Calculated properties

Task: estimate the RPBE on r2SCAN geometries result for Y migration by the vacancy mechanism in TiSi2 [Cmcm] (on Ti's site, paired with a vacancy of Ti, axes a < c < b, rich limits set by the pure elements or spontaneous vacancies, ignoring other compounds) (remark: the same calculation in r2SCAN missed its lab check; an upper bound; diffusion in real samples may be far faster).
Answer: E_a for diffusion, equilibrium c_v, Ti-rich 7.55 eV and E_a for diffusion, equilibrium c_v, Si-rich 6.17 eV

Q: What does PBEsol on r2SCAN geometries give for vacancy-mediated migration of beryllium in zirconium disilicide [Cmcm, #63] (substitutional on the Si site, bound to V_Si, lattice parameters c < a < b, chemical-potential bounds set by elemental phases or spontaneous vacancies, no competing compounds) (remark: the same calculation in r2SCAN missed its lab check; diffusion in real samples may be far faster)?
A: The E_a for diffusion, equilibrium c_v, Zr-rich is 1.56 eV and the E_a for diffusion, equilibrium c_v, Si-rich is 2.70 eV.

Task: estimate the r²SCAN result for vacancy-mediated migration of platinum in hafnium metal [P63/mmc, #194] (substitutional on the Hf site, paired with V_Hf) (remark: this method missed its lab check on differences between solutes).
Answer: activation energy of diffusion with equilibrium vacancies 3.24 eV and activation energy of diffusion at a fixed vacancy concentration 0.72 eV

Q: What does RPBE on r2SCAN geometries give for vacancy-mediated migration of zirconium in dinickel silicide [Pnma, #62] (substitutional on the Ni site, paired with a Ni vacancy, b < a < c setting, chemical potentials limited by the elemental phases or spontaneous vacancy formation, competing compounds neglected) (remark: the same calculation in r2SCAN missed its lab check; an upper bound; diffusion in real samples may be far faster)?
A: The E_a for diffusion, equilibrium c_v, Ni-rich is 2.39 eV and the E_a for diffusion, equilibrium c_v, Si-rich is 1.62 eV.

Q: What does r²SCAN give for vacancy-mediated migration of osmium in Ta2AlC [P63/mmc, #194] (substitutional on the Al site, paired with V_Al) (remark: this method missed its lab check; diffusion in real samples may be far faster)?
A: The activation energy for diffusion including the vacancy formation energy relative to bulk aluminum is 4.06 eV.

Task: estimate the optB86b-vdW on r2SCAN geometries result for vacancy-mediated migration of cobalt in Ru2Al3 [I4/mmm, #139] (at a Ru lattice site with a paired Ru vacancy, rich limits bounded by the pure elements or by spontaneously forming vacancies, no competing compounds included) (remark: the same calculation in r2SCAN missed its lab check; an upper bound; diffusion in real samples may be far faster).
Answer: E_a for diffusion, equilibrium c_v, Ru-rich 5.35 eV and E_a for diffusion, equilibrium c_v, Al-rich 3.68 eV

Q: What does optB86b-vdW on r2SCAN geometries give for vacancy-mediated migration of chromium in ruthenium monoaluminide [Pm-3m, #221] (at a Ru lattice site with a paired Ru vacancy, rich limits bounded by the pure elements or by spontaneously forming vacancies, no competing compounds included) (remark: the same calculation in r2SCAN missed its lab check; an upper bound; diffusion in real samples may be far faster)?
A: The E_a for diffusion, equilibrium c_v, Ru-rich is 3.78 eV and the E_a for diffusion, equilibrium c_v, Al-rich is 2.53 eV.

Q: What does PBEsol on r2SCAN geometries give for vacancy-mediated migration of indium in Ti2CN [I41/amd, #141] (ordered-alloy cell, substitutional defect at Ti as a complex with a Ti monovacancy) (remark: the same calculation in r2SCAN missed its lab check; diffusion in real samples may be far faster)?
A: The activation energy for diffusion including the vacancy formation energy relative to bulk titanium is 10.25 eV.

Q: What does r²SCAN give for vacancy-mediated migration of tungsten in OsAl [Pm-3m, #221] (at an Al lattice site with a paired Al vacancy, rich limits bounded by the pure elements or by spontaneously forming vacancies, no competing compounds included) (remark: this method missed its lab check; diffusion in real samples may be far faster)?
A: The E_a for diffusion, equilibrium c_v, Os-rich is 7.94 eV and the E_a for diffusion, equilibrium c_v, Al-rich is 8.82 eV.

Task: estimate the PBEsol on r2SCAN geometries result for vacancy-mediated migration of lithium in ruthenium monosilicide [Pm-3m, #221] (at a Si lattice site with a paired Si vacancy, rich limits bounded by the pure elements or by spontaneously forming vacancies, no competing compounds included) (remark: the same calculation in r2SCAN missed its lab check; may not be converged with the cell's size; diffusion in real samples may be far faster).
Answer: E_a for diffusion, equilibrium c_v, Ru-rich 2.65 eV and E_a for diffusion, equilibrium c_v, Si-rich 3.57 eV

Task: estimate the r²SCAN result for vacancy-mediated migration of gallium in titanium monocarbide [Fm-3m, #225] (at a C lattice site with a paired C vacancy, rich limits bounded by the pure elements or by spontaneously forming vacancies, no competing compounds included) (remark: this method missed its lab check; diffusion in real samples may be far faster).
Answer: E_a for diffusion, equilibrium c_v, Ti-rich 2.61 eV and E_a for diffusion, equilibrium c_v, C-rich 3.41 eV

Q: What does PBEsol on r2SCAN geometries give for vacancy-mediated migration of rhodium in titanium trialuminide [I4/mmm, #139] (Rh_Al + V_Al start, lowest-energy pair with Rh on the Ti site, rich limits from the elemental phases or spontaneous vacancy formation, competing phases ignored) (remark: the same calculation in r2SCAN missed its lab check; diffusion in real samples may be far faster)?
A: The E_a for diffusion, equilibrium c_v, Ti-rich is 2.84 eV and the E_a for diffusion, equilibrium c_v, Al-rich is 3.38 eV.

Task: estimate the optB86b-vdW on r2SCAN geometries result for Pd migration by the vacancy mechanism in ZrC [Fm-3m] (on C's site, paired with a vacancy of C, rich limits set by the pure elements or spontaneous vacancies, ignoring other compounds) (remark: the same calculation in r2SCAN missed its lab check; diffusion in real samples may be far faster).
Answer: E_a for diffusion, equilibrium c_v, Zr-rich 3.01 eV and E_a for diffusion, equilibrium c_v, C-rich 4.19 eV

Task: estimate the r²SCAN result for vacancy-mediated migration of rhodium in tantalum heminitride [P-31m, #162] (at a Ta lattice site with a paired Ta vacancy, rich limits bounded by the pure elements or by spontaneously forming vacancies, no competing compounds included) (remark: this method missed its lab check; diffusion in real samples may be far faster).
Answer: E_a for diffusion, equilibrium c_v, Ta-rich 5.37 eV and E_a for diffusion, equilibrium c_v, N-rich 3.83 eV

Task: estimate the RPBE on r2SCAN geometries result for vacancy-mediated migration of yttrium in cobalt disilicide [Fm-3m, #225] (at a Co lattice site with a paired Co vacancy, rich limits bounded by the pure elements or by spontaneously forming vacancies, no competing compounds included) (remark: the same calculation in r2SCAN missed its lab check; diffusion in real samples may be far faster).
Answer: E_a for diffusion, equilibrium c_v, Co-rich 2.95 eV and E_a for diffusion, equilibrium c_v, Si-rich 1.71 eV

Q: What does RPBE on r2SCAN geometries give for vacancy-mediated migration of germanium in rhodium aluminide [Pm-3m, #221] (at a Rh lattice site with a paired Rh vacancy, rich limits bounded by the pure elements or by spontaneously forming vacancies, no competing compounds included) (remark: the same calculation in r2SCAN missed its lab check; an upper bound; diffusion in real samples may be far faster)?
A: The E_a for diffusion, equilibrium c_v, Rh-rich is 4.52 eV and the E_a for diffusion, equilibrium c_v, Al-rich is 2.93 eV.

Task: estimate the optB86b-vdW on r2SCAN geometries result for Ag migration by the vacancy mechanism in MoP [P-6m2] (on Mo's site, paired with a vacancy of Mo, rich limits set by the pure elements or spontaneous vacancies, ignoring other compounds) (remark: the same calculation in r2SCAN missed its lab check; a structure wasn't relaxed in its final electronic state; diffusion in real samples may be far faster).
Answer: E_a for diffusion, equilibrium c_v, Mo-rich 5.91 eV and E_a for diffusion, equilibrium c_v, P-rich 4.54 eV

Q: What does RPBE on r2SCAN geometries give for vacancy-mediated migration of iridium in osmium [P63/mmc, #194] (substitutional on the Os site, paired with V_Os) (remark: the same calculation in r2SCAN missed its lab check on differences between solutes)?
A: The activation energy of diffusion with equilibrium vacancies is 5.91 eV and the activation energy of diffusion at a fixed vacancy concentration is 2.84 eV.

Q: What does PBEsol on r2SCAN geometries give for vacancy-mediated migration of tin in Mo3Al [Pm-3n, #223] (at a Mo lattice site with a paired Mo vacancy, rich limits bounded by the pure elements or by spontaneously forming vacancies, no competing compounds included) (remark: the same calculation in r2SCAN missed its lab check; an upper bound; diffusion in real samples may be far faster)?
A: The E_a for diffusion, equilibrium c_v, Mo-rich is 5.81 eV and the E_a for diffusion, equilibrium c_v, Al-rich is 5.49 eV.

Q: What does r²SCAN give for vacancy-mediated migration of bismuth in tungsten silicide [I4/mmm, #139] (at a Si lattice site with a paired Si vacancy, rich limits bounded by the pure elements or by spontaneously forming vacancies, no competing compounds included) (remark: this method missed its lab check; may not be converged with the cell's size; diffusion in real samples may be far faster)?
A: The E_a for diffusion, equilibrium c_v, W-rich is 1.40 eV and the E_a for diffusion, equilibrium c_v, Si-rich is 1.87 eV.

Q: What does RPBE on r2SCAN geometries give for vacancy-mediated migration of silver in titanium silicocarbide [P63/mmc, #194] (substitutional on the Si site, paired with V_Si) (remark: the same calculation in r2SCAN missed its lab check; diffusion in real samples may be far faster)?
A: The activation energy for diffusion including the vacancy formation energy relative to bulk silicon is 2.67 eV.

Q: What does PBEsol on r2SCAN geometries give for vacancy-mediated migration of iridium in platinum dialuminide [Fm-3m, #225] (at an Al lattice site with a paired Al vacancy, rich limits bounded by the pure elements or by spontaneously forming vacancies, no competing compounds included) (remark: the same calculation in r2SCAN missed its lab check; diffusion in real samples may be far faster)?
A: The E_a for diffusion, equilibrium c_v, Pt-rich is 2.39 eV and the E_a for diffusion, equilibrium c_v, Al-rich is 3.69 eV.

Q: What does RPBE on r2SCAN geometries give for vacancy-mediated migration of sodium in tantalum mononitride [P-62m, #189] (at a Ta lattice site with a paired Ta vacancy, rich limits bounded by the pure elements or by spontaneously forming vacancies, no competing compounds included) (remark: the same calculation in r2SCAN missed its lab check; may not be converged with the cell's size; diffusion in real samples may be far faster)?
A: The E_a for diffusion, equilibrium c_v, Ta-rich is 6.38 eV and the E_a for diffusion, equilibrium c_v, N-rich is 4.41 eV.

Q: What does optB86b-vdW on r2SCAN geometries give for vacancy-mediated migration of vanadium in rhodium monosilicide [Pnma, #62] (substitutional on the Rh site, paired with a Rh vacancy, b < a < c setting, chemical potentials limited by the elemental phases or spontaneous vacancy formation, competing compounds neglected) (remark: the same calculation in r2SCAN missed its lab check; an upper bound; diffusion in real samples may be far faster)?
A: The E_a for diffusion, equilibrium c_v, Rh-rich is 5.32 eV and the E_a for diffusion, equilibrium c_v, Si-rich is 3.75 eV.